{"compound": "SnSi2Ge3", "space_group": "No. 156", "system": "+0.8% [1-100] uniaxial strain", "method": "DFT (PBEsol)", "N(E) within ~0.2 eV of E_F [states/eV per atom]": 0.049, "energy difference ΔE with respect to the unstrained lattice [meV/atom]": 0.469, "axial stress under uniaxial loading (tensile positive) [GPa]": 0.860}
{"compound": "Ru3Ir", "space_group": "No. 25", "system": "biaxially strained by +4.5% in the (001) plane", "method": "DFT (PBE)", "N(E) within ~0.2 eV of E_F [states/eV per atom]": 0.987, "energy difference ΔE with respect to the unstrained lattice [meV/atom]": 104.2, "mean in-plane normal stress in the tension-positive convention [GPa]": 24.43}
{"compound": "TiRu2In", "space_group": "No. 123", "method": "optB86b-vdW", "N(E) within ~0.2 eV of E_F [states/eV per atom]": 0.713, "⟨v_F⟩ [10⁵ m/s]": 3.119}
{"compound": "TiAg", "space_group": "No. 129", "method": "DFT (r2SCAN)", "N(E) within ~0.2 eV of E_F [states/eV per atom]": 0.528, "⟨v_F⟩ [10⁵ m/s]": 4.260}